Calculated properties

| formula | symmetry | system | method | remark | surface energy σ [J/m2] |
|---|---|---|---|---|---|
| PrHfPd6 | P4/mmm | (112) surface | DFT (r2SCAN) | - | 1.6 |
| HfZr3 | P63/mmc | (11-20) surface | DFT (r2SCAN) | - | 1.8 |
| FeMn2Sr8N8 | #12 | (110)-oriented surface | DFT (r2SCAN) | - | 0.8 |
| AgAuZn2 | Fm-3m | (110) surface | DFT (r2SCAN) | - | 0.9 |
| Zn6RhCa2 | #166 | (10-11)-oriented surface | DFT (r2SCAN) | - | 1.0 |
| hexagonal tantalum disilicide | - | (21-30)-oriented surface | DFT (r2SCAN) | - | 2.4 |
| NbTeSe | #160 | (0001)-oriented surface | r2SCAN+D4 | - | 0.2 |
| Mo2Te3Se | #156 | (01-13)-oriented surface | r2SCAN+rVV10 | may be polar | 0.9 |